* cubic Cu (space group No. 225), under a constant hydrostatic pressure of 8 GPa, in shear on (111) along [11-2], other stresses relaxed, stress and strain counted from the hydrostatic state: r²SCAN length of the most stretched Cu–Cu bond at 12.2% shear strain 2.618 Å, length of the most stretched Cu–Cu bond at 14% shear strain 2.637 Å, length of the most stretched Cu–Cu bond at 17.5% shear strain 2.675 Å